DFT results

formula & symmetry & case & theory & remark & result \\
\hline
rutile TiO2 with 2 Ga for Ti and 1 O vacancy in 8 formula units & - & lowest arrangement found, (001) film at -2% biaxial strain, space group Cm & r²SCAN+rVV10 & not checked against measurements & theoretical band gap 2.44 eV \\
InGaZnO4 (R3m) with Ce on 11.1% of the Ga sites (1.4×10²¹ cm⁻³) & - & crystal with Ga and Zn in separate layers, periodic array of neutral dopants, at the undoped r2SCAN lattice, no spin-orbit coupling & TASK on r²SCAN geometries & not checked against measurements; dopant states pin the Fermi level, so the carrier count is an estimate & shift on doping of the lowest level into which the conduction band edge splits (majority spin) 0.004 eV; spectral weight of the lowest level into which the conduction band edge splits (majority spin) 74 %; shift on doping of the second-lowest level into which the conduction band edge splits (majority spin) 0.725 eV; spectral weight of the second-lowest level into which the conduction band edge splits (majority spin) 18 % \\
aqueous half-reaction [Ce(SO4)2(H2O)5] + H2O + e⁻ ⇌ [Ce(SO4)2(H2O)6]⁻ & - & ligand, in any protonation state: sulfate & r²SCAN-D4/SMD//B3LYP-D4 with no outer waters and a literature proton hydration energy & the same calculation in ωB97M-V/SMD missed its lab check; the method's mean absolute error on like measurements is 0.26 V; Ce's f orbital was held fixed, which can move it by several kJ/mol & standard reduction potential vs SHE 0.62 V \\
AlAs & F-43m & slip by 1/2[1-10] on (111), in the shuffle set & r2SCAN & not checked against measurements & unstable stacking fault energy (also relaxed sideways) 1148 mJ/m²; fraction of the slip at the energy's maximum (also relaxed sideways) 0.5 \\
clean Mo(110) surface & - & reaction [C5H7O2]* + MoO2Br2 → Br* + [C5H7O2]MoO2Br* at a full inhibitor layer of acetylacetone (enol) (bound by Hacac → C5H7O2* + ½ H2; 3.3 per nm²), surface cell area 1.54 nm² & r²SCAN+rVV10 & not checked against measurements; from a constrained structure, not a true saddle; the adsorbed precursor is ionized, so this holds only at about one per cell; the true top may be higher & activation barrier (from the adsorbed state) 1.31 eV \\
a-HfO$_{2}$ with a surface OH coverage of 6.7 per nm² & - & reaction [C2H5O]* + HfCl4 → Cl* + [C2H5O]HfCl3 at a full inhibitor layer of ethanol (bound by EtOH + OH* → C2H5O* + H2O; 5.9 per nm²), less one molecule per cell,, cell footprint 1.19 nm², gas pressure set to 10 Pa & transition-state theory on ωB97M-V//r²SCAN+rVV10 & not checked against measurements; from a constrained structure, not a true saddle; in the adsorbed product the ligand only bridges to the surface; one patch of a glass that a learned potential made; the top may be a constrained point on the way into the layer; with estimated vibrations & log10 of the reverse rate constant in s⁻¹ (250 °C) -1.0 \\
adsorbed AlCl on the (111) surface of rhodium & - & supercell area of 1.01 nm² & RPBE//rev-vdW-DF2 & not checked against measurements; the surface itself rearranges & mean adsorption energy per adsorbate (negative if bound) (11.9 per nm²) -2.32 eV \\
H atom transfer from adsorbed CH$_{4}$ to the Si-terminated C54-TiSi$_{2}$(111) surface, leaving CH$_{3}$* & - & - & r²SCAN+rVV10//rev-vdW-DF2 & the same calculation in rev-vdW-DF2 missed its lab check & activation barrier from the adsorbed reactant 1.44 eV; energy of the transition state relative to the gas-phase reactant 1.31 eV \\
TiN(001)/amorphous Al$_{2}$O$_{3}$/TiN(001) with an excess of 5.2 O atoms nm⁻² & - & O atom (bonded to 3 Al at 1.78 to 1.82 Å; 2.7 Å from the defect's centre; 3.8 Å into the amorphous Al2O3 from the electrode's outer plane) at an O vacancy (3.9 Å into the amorphous Al2O3 from the electrode's outer plane) in a stack & r²SCAN ΔSCF & atoms' shifts narrowly missed their lab check; one small model of the interface; the stack has a lower, rebuilt form; the oxide's binding energies are probably too high & core-level O 1s binding energy (from the Fermi level, calibrated to one measured line) 531.78 eV \\
a-In-Si-Zn-O with an In:Si:Zn atomic ratio of 3:1:2 & - & - & r2SCAN & a learned potential made the glass; not checked against measurements & mean electron effective mass 0.265 m_e; electronic dielectric constant 3.94; density 5.81 g/cm³ \\
gas-phase reaction Ta(NtBu)(NEt2)3 + H2 → Ta(NtBu)H(NEt2)2 + HNEt2 & - & - & PBE0-D3(BJ) & not checked against measurements & activation enthalpy at 298 K (one step, from separated reactants) 98.3 kJ/mol; activation entropy at 298 K and 1 bar (one step, from separated reactants) -128 J/(mol K) \\
Mo$_{3}$Si & Pm-3n & silicon interstitial & r²SCAN + defect scattering theory & not checked against measurements; a host atom left its site as it relaxed & residual resistivity in the dilute limit 31.2 μΩ cm per at.% \\
bare TiN(100) & - & reaction ZrCl4 → ZrCl3* + Cl* (dissociative adsorption), 1.16 nm² cell & rev-vdW-DF2//r²SCAN+rVV10 & not checked against measurements & adsorption energy before reaction (negative if bound) -3.38 eV; reaction energy (from the separated reactants to the product) -2.03 eV \\
EtCOOH adsorbed on Co(0001), with a full layer of H in fcc hollows & - & 1.19 intact molecules per nm² & r²SCAN+rVV10 & - & deformation energy of the surface 0.00 eV; deformation energy of the adsorbate 0.00 eV; interaction energy of the deformed adsorbate and surface -0.43 eV; nonlocal dispersion term of the adsorption energy -0.31 eV \\
4H-SiC & P63mc & vacancy of C next to a vacancy of C, 4H polytype, charge -2, on the C site with 4 Si at 1.89 Å, atom: C with 4 Si at 1.84 to 1.89 Å, 3.2 Å from the defect & r2SCAN & the vacancy's electrons may be shared out unevenly & Bader charge of C (ground state) -2.78 e; change in the Bader charge of C (from the perfect crystal) -0.05 e \\
α-CaF$_{2}$ & - & magnesium interstitial & DD-RSH-CAM & the guest may have taken a host atom's site & distance from the Mg atom to its nearest neighbour, F (charge 0) 1.99 Å \\